With HSEsol, we obtain for Cd₄ZnSTe₂Se₂ (C2) (remark: doubtful: it includes the strain energy of another functional's geometry) a mixing enthalpy with respect to Imm2 Cd₄ZnSTe₄ and Imm2 Cd₄ZnSSe₄ of 8.428 meV atom⁻¹.